Task: estimate the r2SCAN+rVV10 result for SrH4P2O6 (space group P-1).
Answer: isochoric specific heat at 298 K 0.691 J/(g K)

Q: What does r2SCAN meta-GGA give for Sc2TeO6 (space group P321)?
A: The isochoric specific heat at 298 K is 0.522 J/(g K).

Q: What does r2SCAN meta-GGA give for Sr2Ag2ZrS5 (space group C2/m)?
A: The isochoric specific heat at 298 K is 0.365 J/(g K).

Q: What does r2SCAN meta-GGA give for RbInP2O7 (space group P2_1/c)?
A: The isochoric specific heat at 298 K is 0.493 J/(g K).

Task: estimate the r2SCAN meta-GGA result for Sr4MgFe2O6S2 (space group P-4m2).
Answer: isochoric specific heat at 298 K 0.494 J/(g K)

Q: What does r2SCAN+U give for MgCoCr4O8 (space group F-43m)?
A: The isochoric specific heat at 298 K is 0.595 J/(g K).

Q: What does r2SCAN+rVV10 give for As2Te3O11 (space group P-1)?
A: The isochoric specific heat at 298 K is 0.418 J/(g K).

Task: estimate the r2SCAN+U result for GaCr(BO3)2 (space group R-3).
Answer: isochoric specific heat at 298 K 0.619 J/(g K)

Task: estimate the r2SCAN meta-GGA result for Ag2Zn(CO3)2 (space group R-3).
Answer: isochoric specific heat at 298 K 0.465 J/(g K)

Q: What does r2SCAN meta-GGA give for GeSiS4 (space group I-4)?
A: The isochoric specific heat at 298 K is 0.552 J/(g K).

Q: What does r2SCAN meta-GGA give for Ca2BeSi2O7 (space group P-42_1m)?
A: The isochoric specific heat at 298 K is 0.759 J/(g K).

Q: What does r2SCAN+rVV10 give for N2O4 (space group P2_1/c)?
A: The isochoric specific heat at 298 K is 1.01 J/(g K).